Simulation summary

## NaLiPb<sub>2</sub>S<sub>3</sub> (Cm, #8)
GAM results
remark: doubtful: the cell and its end members may not have kept one structure
ΔE<sub>mix</sub> vs. C2/m Na<sub>2</sub>Pb<sub>2</sub>S<sub>3</sub> and C2/m Li<sub>2</sub>Pb<sub>2</sub>S<sub>3</sub>: 13.76 meV atom⁻¹